Calculated properties

monoclinic Cu4Hg2SiGeS8 [#6] / WC / theoretical direct band gap: 0.524 eV
rhombohedral In2Ga3Sb5 [#160] / r2SCANh / theoretical direct band gap: 0.261 eV; vs experiment: Ga0.6In0.4Sb (alloy, F-43m): band gap = 0.4 eV (polycrystal, 300 K, electrical and optical)
trigonal Na6OSe2 [#164] / DSH / theoretical direct band gap: 3.644 eV
tetragonal CdZnTe2 [#122] / evGW0@PBEsol / theoretical direct band gap: 1.758 eV
orthorhombic Ca2ZnO3 [#71] / hybrid DFT (HSE06) / theoretical direct band gap: 4.607 eV
Na2PdH4 [I4/mmm] / mBJ / theoretical direct band gap: 3.189 eV
tetragonal MgZn4Se5 [#119] / DFT (PBEsol) / theoretical direct band gap: 1.426 eV
orthorhombic GaAl5Sb6 [#21] / M08-HX / theoretical direct band gap: 3.399 eV